formula & symmetry & system & theory & result \\
\hline
aluminum nitride (AlN) & - & substitutional zirconium on the aluminum site (Zr_Al), charge -1, spin 1, about C3v symmetry, nucleus: Al with 4 N at 1.83 to 1.90 Å, 3.2 Å from the atom with the most spin, mean of 6 alike & HSE06 & ²⁷Al C_Q -3.87 MHz; nuclear quadrupole coupling asymmetry η 0.73; site spin magnetisation (Voronoi-cell integration) 0.017 electrons; s-orbital spin population in the atom's PAW sphere 0.002 electrons; integrated p spin density inside the atomic PAW sphere 0.004 electrons; d-projected spin magnetization within the atom's PAW sphere 0.002 electrons \\
alpha-Al2O3 & R-3c & Y on Al's site next to Y on Al's site, charge +1, spin 1/2, about C1 symmetry, nucleus: Al with 6 O at 1.82 to 2.01 Å, 2.01 Å from the atom with the most spin & r2SCAN on HSE06 geometries & ²⁷Al C_Q 6.00 MHz; site spin magnetisation (Voronoi-cell integration) 0.001 electrons \\